Compound; Symmetry; System; Functional; Remark; Result
gas-phase dissociation ZrMeF⁻ → ZrF⁻ + CH3; -; -; ωB97M-V//ωB97X-D3(BJ); not checked against measurements; ΔE_diss(0 K) 3.00 eV
atomic N adsorbed on chlorinated monoclinic HfO2(-111), with 2.3 terminal Cl and 6.9 bridging Cl per nm²; -; θ = 0.76 nm⁻²; r²SCAN+rVV10; at best metastable, as a reacted form is lower in r2SCAN+rVV10; "E_def,surf 0.75 eV; adsorbate-slab interaction energy, excluding deformation energies -1.59 eV; adsorption energy contribution from nonlocal vdW correlation -0.11 eV; ΔZPVE upon adsorption 0.08 eV; largest harmonic wavenumber of the adsorbed species 704 cm⁻¹"
AlH(N(CH3)2)2/NiAl(110) (Al/Ni-terminated); -; -; optB88-vdW//rev-vdW-DF2; the same calculation in rev-vdW-DF2 missed its lab check on binding energies; "harmonic Gibbs free energy of adsorption at 10 Pa and 200 °C -1.10 eV; harmonic Gibbs free energy of adsorption at 10 Pa and 300 °C -0.78 eV; harmonic Gibbs free energy of adsorption at 10 Pa and 400 °C -0.48 eV"
4H-SiC; P63mc; Bi on C's site, on the 2b site with 4 Si neighbours at a mean 1.88 Å; r²SCAN with HSE06 band edges; "spin-orbit coupling matters here, and is left out; the host's gap may be too narrow; this method missed its lab check"; "(2+/1+) CTL above the VBM 0.35 eV; (2+/1+) CTL below the CBM 2.79 eV; (1+/0) CTL above the VBM 2.90 eV; (1+/0) CTL below the CBM 0.24 eV"
adsorbate-free Cu (111) facet; -; "surface Cu atom (bonded to 9 Cu, and to Co of the adsorbate; level with the adsorbate-free surface's top heavy atom) beside intact adsorbed CoCp(CO)2, θ = 1.14 nm⁻²"; PBEsol ΔSCF on r²SCAN+rVV10 geometries; its lab check passed, but had no case like this; "Cu 2p3/2 core-level binding energy (CLBE, Fermi-level reference, aligned to one measured peak) 932.60 eV; copper 2p3/2 core-electron binding energy shift (ΔCEBE) from the same level in the substrate -0.22 eV"
hydrogenated amorphous carbon with 36 atomic percent hydrogen (simulated as C96H54); -; reaction C=C + HF → C(F)-CH of one molecule with one C=C bond, at one 1.37 Å bond picked for a low product, with the attacked C bonded to 1 H and 2 C, and the double bond's other C to 3 C at angles of 108° and 127° to the bond; rev-vdW-DF2 on r²SCAN+rVV10 geometries; "not checked against measurements; the glass is a bond-switching model"; pre-reactive complex energy relative to the separated reactants (free molecule and empty glass) -0.34 eV
amorphous InGaZnO4 (cooled at 3 K/ps); -; O atom (bonded to 1 In, 1 Ga and 2 Zn at 1.90 to 2.25 Å), defect-free, quenched sample 2; HSE06 on r²SCAN geometries; "such values missed their lab check; a learned potential made the glass"; ¹⁷O quadrupole coupling constant (C_Q) -2.51 MHz
Si; -; Zn–F complex (Zn_Si–F_i), charge 0, Cs symmetry, local vibrational mode: the only one, mainly a stretch of Si-F; HSE06 at r²SCAN's lattice; -; harmonic frequency calculated in the 64-atom host supercell with one k-point 760 cm⁻¹
a-InGaO (In:Ga = 2:1); -; O atom (bonded to 3 In and 1 Ga at 2.04 to 2.26 Å), defect-free quenched configuration #2; r2SCAN; "such values missed their lab check; a learned potential made the glass"; "¹⁷O quadrupole coupling constant (C_Q) -1.65 MHz; η (EFG) 0.65"
aluminum and scandium co-doped monoclinic ZrO2 (P21/c) on 3.12% and 3.12% of cation sites respectively, with 1.56% of O sites vacant for charge compensation; -; zero external stress, random alloy modelled by one Zr30AlScO63 SQS; LDA; not checked against measurements; computed VBM–CBM gap (counting any defect levels) 3.60 eV
extra In atom in borosilicate glass with four B to 15 Si; -; total cell charge +1, mean over cells of the lowest-energy site; r2SCAN; "this method missed its lab check; the glass is a bond-switching model"; distance between In and the closest atom 2.70 Å
OH-terminated α-cristobalite SiO2(101) bearing 4.9 single Si–OH groups per square nanometer; -; "Sn atom (in C6H20HfN3O3Sn; bonded to 3 O and N, and to 2 O of the surface) of the adsorbed product of the step Sn-O-H* + Hf(NMe2)4 → Sn-O-Hf(NMe2)3* + HNMe2 (earlier: SnCl4 binds at O-H and loses Cl as HCl, then H2O replaces the grafted group's Cl with OH, releasing HCl (three times)), θ = 0.61 nm⁻²"; r²SCAN on r²SCAN+rVV10 geometries; "the product may have lower forms; less sure, as electrons probably drifted into a level that the hole pulls down"; "Bader charge of Sn with the core hole (hole charge included) 2.75 e; screening electrons gained by the adsorbate with the core hole (Bader count, which overstates charge transfer) 0.22"
heavily doped InP (F-43m) with 1.56% substitution of P by Bi ([Bi] = 3.1×10²⁰ cm⁻³); -; without spin-orbit coupling, r2SCAN+rVV10 cell size and shape kept as before doping, periodically spaced neutral dopants; r2SCAN; not checked against measurements; "conduction-band velocity normalised to the undoped value, after correction for supercell folding, at the energy to which one electron per dopant would fill the band 1.01; Bloch spectral weight of the unfolded CB where E_F would lie if each dopant donated one electron 98 %; Bi character of the CB (at E_F for 1 e⁻ per dopant) 0.3 %; host CB weight on the substitution site before doping (at E_F for one electron per dopant) 0.6 %"
Sn-substituted rutile TiO2 (1 Sn_Ti per 16-f.u. cell); -; stress-free, space group Fmmm, the ideal rutile cell's axes a ≤ b, single domain at 0 K and fixed strain; LDA; "the same calculation in r2SCAN+rVV10 missed its lab check; functionals disagree on whether it's polar; undoped rutile TiO2 comes out much too soft"; "relative permittivity ε_r in the c direction from the D–E chord between ±1 MV/cm 249; electric-field-induced polarisation in the c direction at 1 MV/cm 21.97 μC/cm²; stored energy density U under an electric field of 1 MV/cm along c 9.38 J/cm³"
gaseous AlCl(NEtMe); -; name: chloro(ethylmethylamido)aluminium; binary-encounter-Bethe (BEB) theory on Hartree-Fock orbitals with an ωB97M-V threshold; not checked against measurements; "electron-impact TICS at 50 eV 15.6 Å²; electron-impact TICS at 70 eV 16.3 Å²; electron-impact TICS at 100 eV 15.7 Å²; electron-impact TICS at 200 eV 12.2 Å²; electron-impact TICS at 500 eV 7.03 Å²; electron-impact TICS at 1000 eV 4.23 Å²"
gaseous Sn(dmamp); -; name: (1-dimethylamino-2-methyl-2-propoxo)tin; ωB97M-V without VV10//ωB97X-D3(BJ); not checked against measurements; α_iso (static, electronic) 20.6 Å³
5-layer stack of MoS2 in AbA CaC AbA CaC AcA stacking; -; site letters run upward through the stack, cations lowercase and anions uppercase; rev-vdW-DF2; not checked against measurements; "lattice constant set equal to that of the freestanding monolayer 3.163 Å; binding energy per pair of adjacent layers 22.68 meV/Å^2; potential step ΔV (upper minus lower vacuum) 62.9 mV; 2D electric polarization along the upward surface normal 0.557 pC/m"
aqueous-phase H2O2 oxidation of the Ge-H bond in the GeH(GeH3)2-H cluster model of Ge; -; 1 further explicit water, etchant at 1 mol/L, one-step oxidation; PBE0-D3(BJ)/SMD//B3LYP-D4; "this method missed its lab check; B3LYP-D4 and ωB97M-V disagree, so the saddle may be misplaced; ωB97M-V's barriers for Ge and SiGe are far above those from measured etch rates"; "largest free energy barrier at 25 °C measured from the reactants or any preceding minimum 125.6 kJ/mol; per-bond log10 TST rate (rate in s⁻¹) for 1 M etchant at T = 25 °C -9.2"
bare (0001) face of ruthenium; -; "tetrakis(dimethylamido)hafnium adsorbed on a full inhibitor layer of trichloro(propyl)silane (bound by Si(nPr)Cl3 → SiC3H7Cl* + 2 Cl*; 1.3 per nm²), less one molecule per cell,, cell footprint 1.57 nm²"; transition-state theory on r²SCAN+rVV10; "not checked against measurements; the inhibitors move aside, over an unknown barrier; with estimated vibrations"; "Arrhenius activation energy for molecular desorption (250 °C) 4.13 eV; log10 of the pre-exponential for desorption of the adsorbed molecule without reaction, in s⁻¹, at 250 °C 23.6; base-10 logarithm of the rate constant for desorption of the intact molecule in s⁻¹ at 150 °C -25.7; base-10 logarithm of the rate constant for desorption of the intact molecule in s⁻¹ at 250 °C -16.2; base-10 logarithm of the rate constant for desorption of the intact molecule in s⁻¹ at 350 °C -9.9"
single Cu atom on freestanding pristine monolayer 1T-PtSe2; -; adsorbed state, 48-atom supercell of the sheet; r²SCAN+rVV10; the spin state depends on the k-mesh; "highest occupied eigenvalue aligned to the electrostatic vacuum potential on the atom's side -4.99 eV; LUMO level, with the atom-side vacuum level as zero -4.66 eV"
gaseous PdH(acac); -; name: (acetylacetonato)hydridopalladium; ωB97M-V without VV10//ωB97X-D3(BJ); not checked against measurements; α_iso (static, electronic) 15.9 Å³
InN; P6_3mc; substitutional Sb solute on the N site at the (0001) deformation fault (I2), in the q = 0 charge state; PBEsol on r²SCAN geometries; not checked against measurements; E_seg at the site nearest the fault plane, negative for binding -0.170 eV
gaseous BH(NEt2); -; name: (diethylamido)hydridoboron; binary-encounter-Bethe (BEB) theory on Hartree-Fock orbitals with an ωB97M-V threshold; not checked against measurements; "ionization rate constant K_iz for Maxwellian electrons at T_e = 2 eV 5.9e-16 m³/s; ionization rate constant K_iz for Maxwellian electrons at T_e = 3 eV 3.5e-15 m³/s; ionization rate constant K_iz for Maxwellian electrons at T_e = 5 eV 2e-14 m³/s; ionization rate constant K_iz for Maxwellian electrons at T_e = 10 eV 1e-13 m³/s"
Ce-doped polar orthorhombic Hf0.5Zr0.5O2 (Pca2₁) with Ce on 6.25% of cation sites; -; (111) layer under equibiaxial strain of +2%, one Hf15Zr15Ce2O64 special quasi-random cell, domain-wall-free switching through Pbcm with oxygen displaced across the cation layers; r²SCAN+rVV10; "this method missed its lab check; real films switch at far lower fields"; "intrinsic coercive field from the maximum slope of the switching path, forward 15.5 MV/cm; intrinsic coercive field from the maximum slope of the switching path, backward 15.9 MV/cm"